First-principles data

Compound  Symmetry  Theory  Formation energy from the elements [eV atom⁻¹]
Cu3CoF8  P1  r2SCAN+U  -1.92